First-principles data

(Bi, Sc) co-substituted perovskite BaTiO3 (4 Bi on Ba sites and 4 Sc on Ti sites per 8 formula units), one quasi-random supercell, σ = 0, SG Cc, pseudocubic setting a ≤ b ≤ c, one domain, 0 K, clamped (constant strain); DFT (LDA) (remark: the same calculation in r2SCAN+rVV10 missed its lab check; the cell is polar, so this may be a frozen ferroelectric's response); average total (electronic + ionic) dielectric constant: 42.5; a-axis static dielectric constant: 52.3; static permittivity in the b direction: 52.3; static relative permittivity along the c axis: 23.1